First-principles data

RuFe (No. 194), (10-11) facet by r2SCAN meta-GGA -> surface energy γ 2.6 J m-2
Zr2CrAg (P4/n) by r2SCAN meta-GGA -> highest magnetic moment on any atom 2.59 μ_B, net magnetization 0.00 T, abs(P(EF)) 0.00 %
NiKSb (No. 63) by HSE06 hybrid DFT -> theoretical energy gap 0.0 eV
SnCr2Se5 (No. 12) by r2SCAN+rVV10 -> mass density 5.65 g/cm3, decomposition energy (negative if stable) 23 meV/atom, E_coh 3.72 eV per atom, electronic DOS g(EF) 0.04 per eV per atom